Computed values

r²SCAN+rVV10 gives K4Sc3UTe8 (space group R-3m) a U spin moment magnitude (with SOC) of 2.57 Bohr magnetons and a net spin moment with SOC of 2.88 μB per formula unit. r2SCAN predicts that Zr4Ag5 (space group I4/mmm) has a ρλ along the worst axis of 19.6 ×10⁻¹⁶ Ω m². r²SCAN+rVV10 predicts that C8H13Br2NO4 (space group P2_1) has an electric field gradient Vzz at N of -3.52 ×10²¹ V/m², a (Vxx − Vyy)/Vzz at the N site of 0.13, a magnitude of CQ(N) of 1.74 MHz and a position of the highest-frequency peak in the nitrogen NQR spectrum of 1.36 MHz. r²SCAN+U+rVV10 predicts that MnInGaBr4 (space group P21/m) has a Curie-Weiss temperature θCW of -6.3 K. r2SCAN gives ZrRhPtZn (space group I-4m2) a shortest Rh–Zn distance of 2.77 Å, a shortest Zr–Pt distance of 2.77 Å and a shortest Zr–Rh distance of 2.77 Å. r2SCAN gives CaBiVO5 (space group P-1) an E(VB) − E(VB−1) of 0.54 eV. r2SCAN predicts that Rh4PtIn5 (space group P4/mmm) has an average volume per atom of 16.7 Å³/atom. r2SCAN predicts that Pd12PtBi3 (space group P4/mmm) has a mean interband ε″ (800–2500 nm) of 66. r²SCAN+U gives inverse spinel NiGa2O4 (space group P4_122) a mean Ni Bader volume of 8.3 Å3, a mean Ga Bader volume of 7.8 Å3 and a mean O Bader volume of 11.7 Å3. r2SCAN predicts that Zr3FeB7 (space group Cmcm) has a mean Zr Bader volume of 12.3 Å3, a mean Fe Bader volume of 9.3 Å3 and a mean B Bader volume of 9.1 Å3. r2SCAN predicts that Mg2RhGa (space group P63/mmc) has an interband contribution to ε2 at 3 eV of 6.8 and an interband contribution to ε2 at 5 eV of 5.6. r2SCAN predicts that La15GdO24 (space group C2) has a compression modulus of 120 GPa.